{"compound": "HfReB2", "space_group": "#38", "method": "PBEsol", "bulk modulus [GPa]": 281}
{"compound": "HfPtNiCu", "space_group": "F-43m", "method": "HSE06", "remark": "without LO-TO splitting", "top optical phonon [cm-1]": 175}